Computed values

- gas-phase dissociation SeH(vinyl) → SeH + C2H3: CCSD(T)//ωB97X-D3(BJ) (remark: not checked against measurements) energy required to break the bond at T = 0 K 3.07 eV
- gas-phase dissociation Nb(NtBu)H3⁻ → NbH3⁻ + NtBu: ωB97M-V//ωB97X-D3(BJ) (remark: not checked against measurements; unsure, as CCSD(T) disagrees; the double hybrid and the other functionals disagree) ΔE_diss(0 K) 5.56 eV
- unsupported w-AlN(10-10) film (P6_3mc, 6 cation layers), biaxial strain ε = -2%, bare surfaces: PBEsol on r2SCAN+rVV10 geometries (remark: not checked against measurements) surface formation energy (mean of both faces, relative to the equally strained crystal) 2.52 J/m², energy relative to the bulk wurtzite (P63mc) phase without strain 417.4 meV per cation, energy of the equally strained crystal that it was cut from relative to the bulk wurtzite (P63mc) phase without strain 28.8 meV per cation, absolute vacuum-level difference between the two surfaces 0.00 eV
- EtCp-covered Ru(0001) surface (1.9 ligands/nm²) with one N adatom added, lateral cell area: 1.59 nm²: optB88-vdW//rev-vdW-DF2 (remark: the same calculation in rev-vdW-DF2 missed its lab check on clean surfaces; the clean surface's cell may differ in width) change in E_ads with respect to the pristine surface (positive = less strongly bound) 0.08 eV
- gaseous RhHI2: r2SCAN-D4//PBE0-D3(BJ) (remark: a ground state's spin is unsure) energy of the triplet above the singlet -5.6 kJ mol⁻¹
- vacancy-compensated Mn-doped Pca2₁ HfO2, Mn on 6.25% of cation sites and vacancies on 3.12% of O sites, zero stress, one Hf30Mn2O62 SQS supercell, best unconstrained minimum-energy path found for switching 32 f.u.: PBEsol (remark: not checked against measurements) ferroelectric switching barrier 33.8 meV per formula unit
- CoSi2 (Fm-3m), Pd substituting for Si: RPBE (remark: not checked against measurements) formation energy above that of the most favorable Pd site, at the Co-rich extreme where the formation energy of a native defect falls to zero 0.89 eV, formation energy above that of the most favorable Pd site, at the Si-rich extreme where the formation energy of a native defect falls to zero 2.24 eV, ΔEf relative to the most stable Pd site (midpoint chemical potentials) 1.56 eV
- rutile TiO2 (P42/mnm), Fe on Ti's site, charge 0, spin 2, about D2h symmetry, nucleus: Ti with 6 O at 1.93 to 1.99 Å, 2.9 Å from the atom with the most spin, mean of 2 alike: HSE06 spin-up minus spin-down electron count in the atom's Voronoi cell 0.011 electrons, net s-electron spin within the atom's projector augmented-wave sphere 0.002 electrons, PAW-sphere p spin population of the atom 0.001 electrons, d-projected spin magnetization within the atom's PAW sphere 0.009 electrons